Simulation summary

## AgCdInS₃ (space group I4̄2d)
G0W0 from r2SCAN results
theoretical smallest vertical QP gap minus fundamental QP gap (G₀W₀ without e–h interaction): 0.00 eV

## AgZn₃InS₅ (space group P1)
G0W0 from r2SCAN results
theoretical smallest vertical QP gap minus fundamental QP gap (G₀W₀ without e–h interaction): 0.00 eV

## Sn₃F₈ (space group P2₁/c)
G0W0 from r2SCAN results
theoretical smallest vertical QP gap minus fundamental QP gap (G₀W₀ without e–h interaction): 0.19 eV

## Be₂TeSe (space group I4̄2d)
G0W0 from r2SCAN results
theoretical smallest vertical QP gap minus fundamental QP gap (G₀W₀ without e–h interaction): 0.00 eV

## BaSrO₂ (space group R3̄m)
G0W0 from r2SCAN results
theoretical smallest vertical QP gap minus fundamental QP gap (G₀W₀ without e–h interaction): 0.00 eV

## BaSrZr2O6 (space group P4/mmm)
G0W0 from r2SCAN results
theoretical smallest vertical QP gap minus fundamental QP gap (G₀W₀ without e–h interaction): 0.35 eV

## La₃YO₆ (space group R3̄)
G0W0 from r2SCAN results
theoretical smallest vertical QP gap minus fundamental QP gap (G₀W₀ without e–h interaction): 0.02 eV

## orthorhombic CaGeO₃ perovskite
G0W0 from r2SCAN results
theoretical smallest vertical QP gap minus fundamental QP gap (G₀W₀ without e–h interaction): 0.06 eV